Calculated properties

MoO2Cl2 on a Ge(100)-(2×1) slab whose dimers each hold one SH and one H, with all SH on the same side of the row, 0.78 intact molecules per nm² by r2SCAN+rVV10 → minimum Mo-S distance between adsorbate Mo and surface S 2.74 Å, largest change in Mo–Cl bond distance upon adsorption 0.069 Å, largest change in Mo–O bond distance upon adsorption 0.028 Å